Simulation summary

With RPBE//rev-vdW-DF2, we obtain for the step in which adsorbed CHCCHCHCC and adsorbed O react to give adsorbed CCCHCHCC and adsorbed OH on Mo(110) an activation energy relative to the separately adsorbed reactants of 1.92 eV.

With r²SCAN molecular dynamics, we obtain for the recoil ejection of Si from the surface of Si(111), with one CH3 on each top Si atom (kick along the outward normal to the Si atom, which has 4 Si-Si bonds to the surface and lies 3.09 Å below the highest atom, 1.15 nm² cell at 0 K) (remark: this method missed its lab check on differences between elements' cohesive energies; it passes close to another atom) a threshold recoil energy of 16.1 eV and a recoil-threshold to frozen-atom-removal energy ratio of 1.74.